Crystal, Space group, Case, Method, Net moment [μB per atom]
CoAl, R-3m, -1% biaxial strain in the (0001) plane, DFT-PBE, 0.7
lanthanum manganese germanide (LaMnGe2), "I4_1/amd, no. 141", -, DFT-PBE, 0.0
CeNO4, "Cmcm, no. 63", uniaxial [100] strain of -3%, DFT-PBE, 0.2
MnZn5O6, P3m1, +3% uniaxial strain along [11-20], DFT-PBE, 0.4
MnPtNi6, Pmm2, -, revPBE, 0.9
lithium manganese iron oxide (Li2MnFeO4), "P2, no. 3", -1% (001) biaxial strain, DFT-PBEsol, 0.0
TaNb6Co6C8, P6/m, -, DFT-PBE, 0.0
chromium aluminum tantalum selenide (Cr2AlTaSe6), "R3, no. 146", -, DFT-PBE, 0.4
CoAu2Cu, C2/m, at 3 GPa, revPBE, 0.4
Sb2V2P3Cl3, "Pmm2, no. 25", external pressure of 1 GPa, AM05, 0.4
titanium bismuth scandium oxide (TiBiSc2O6), "R32, no. 155", external pressure of 6 GPa, AM05+U, 0.1
K2VCS, "P-6m2, no. 187", -, DFT-PBE, 0.3
cobalt nickel silicide (CoNiSi), "F-43m, no. 216", using the PtNiSi cell parameters, WC, 0.6
gadolinium rhodium silicide (GdRh6Si4), "P-6m2, no. 187", -, PBE+U, 0.6
tungsten chromium phosphide (W3CrP8), "Cm, no. 8", -, DFT-PBE, 0.0
BaSrRuSnO6, "I-4, no. 82", -, DFT-PBE, 0.2